crystal, case, method, remark, A_iso(⁷⁵As) [MHz], ⁷⁵As anisotropic hyperfine constant b (A∥ = a + 2b) [MHz]
GaAs (gallium arsenide), "Co_Ga, charge -1, spin 3/2, about Td symmetry, nucleus: As with 4 Ga at 2.45 to 2.46 Å, 6.18 Å from the atom with the most spin, mean of 12 alike", hybrid DFT (HSE06), the isotropic part lacks core polarization; in a test radical the isotropic part was over 25% off the all-electron value, 6.48, 0.85